DFT results

Calculations on Mg2La2Pd (space group I4/mmm) (+1.5% (001) biaxial strain) with r²SCAN+SOC yield a ΔE vs. the undeformed cell of 2.382 meV/atom and an avg. in-plane stress (+ = tension) of 0.922 GPa.
With rVV10, we obtain for Hf2SnS2Se4 (space group P3m1) (uniaxial strain ε = -2% along [11-20]) a ΔE vs. the undeformed cell of 3.470 meV/atom and a longitudinal stress in uniaxial tension (+) or compression (−) of -2.245 GPa.
With r²SCAN+D3(BJ), we obtain for HfMo2O8 (space group P-3m1) (-1.2% (0001) biaxial strain) a ΔE vs. the undeformed cell of 1.749 meV/atom and an avg. in-plane stress (+ = tension) of -1.459 GPa.
With AM05, we obtain for 2H-YCuO2 (space group P63/mmc) (+1% biaxial strain in the (0001) plane, other dimensions held) a ΔE vs. the undeformed cell of 2.322 meV/atom and an avg. in-plane stress (+ = tension) of 2.389 GPa.
Calculations on CdGeN2 (space group I-42d) (-0.8% (001) biaxial strain) with r2SCAN yield a ΔE vs. the undeformed cell of 0.937 meV/atom and an avg. in-plane stress (+ = tension) of -1.363 GPa.
With PBEsol, we obtain for Sr4Ti3O10 (space group I4/mmm) (+1.6% biaxial strain in the (110) plane) a ΔE vs. the undeformed cell of 6.185 meV/atom and an avg. in-plane stress (+ = tension) of 4.835 GPa.
Calculations on Al2NP (space group R3m) (-3.6% biaxial strain in the (0001) plane, other dimensions held) with rev-vdW-DF2 yield a ΔE vs. the undeformed cell of 31.76 meV/atom and an avg. in-plane stress (+ = tension) of -9.809 GPa.
With PET-OMat-S (machine-learned potential), we obtain for Li3TaSe2Te2 (space group Cmm2) (uniaxial strain ε = +0.75% along [010]) a ΔE vs. the undeformed cell of 0.060 meV/atom and a longitudinal stress in uniaxial tension (+) or compression (−) of 0.078 GPa.
With MACE-MPA-0 (machine-learned potential), we obtain for Ca5VO6 (space group C2/m) (-2% uniaxial strain along [010]) (remark: not the ground state) a ΔE vs. the undeformed cell of 3.086 meV/atom and a longitudinal stress in uniaxial tension (+) or compression (−) of -3.677 GPa.
With MACE-MPA-0 (machine-learned potential), we obtain for IrRhZnGa (space group F-43m) (-3% (110) biaxial strain) a ΔE vs. the undeformed cell of 30.79 meV/atom and an avg. in-plane stress (+ = tension) of -12.90 GPa.
With r2SCAN, we obtain for β-Ge3N4 (strained +2.4% in shear between [1-100] and [11-20]) a ΔE vs. the undeformed cell of 1.728 meV/atom and a tangential stress of 1.876 GPa.
Calculations on In4N2PSb (space group P3m1) (-3% (0001) biaxial strain, out-of-plane dimension fixed) with r²SCAN+D3(BJ)-ATM (remark: doubtful) yield a ΔE vs. the undeformed cell of 21.83 meV/atom.
Calculations on Sn3Ge2S10 (space group P-3m1) (-1.6% (0001) biaxial strain) with r²SCAN+rVV10 yield a ΔE vs. the undeformed cell of 6.333 meV/atom and an avg. in-plane stress (+ = tension) of -2.998 GPa.
With PBEsol, we obtain for Ba3Zr2PbO9 (space group P-3m1) (-1.5% biaxial strain in the (0001) plane) a ΔE vs. the undeformed cell of 5.802 meV/atom and an avg. in-plane stress (+ = tension) of -4.212 GPa.
Calculations on InGaN2 (space group P3m1) (uniaxial strain ε = -3% along [0001]) with r²SCAN-L yield a ΔE vs. the undeformed cell of 9.209 meV/atom and a longitudinal stress in uniaxial tension (+) or compression (−) of -7.336 GPa.
Calculations on BaCdOPo (space group P63mc) (+1.5% (10-10) biaxial strain) with PET-MAD-S 1.6 (machine-learned potential) yield a ΔE vs. the undeformed cell of 2.664 meV/atom and an avg. in-plane stress (+ = tension) of 0.961 GPa.